When PbMoO4 (I41/a) is measured, the refractive index is 2.402 (wulfenite, tetragonal, at 671 nm). At the HSE06+BSE level, wulfenite (PbMoO4) (space group I41/a) shows a lowest direct exciton binding energy of 0.431 eV, an excitation energy of the lowest-lying bright excitonic state of 3.453 eV and a BSE refractive index at 589 nm of 2.515.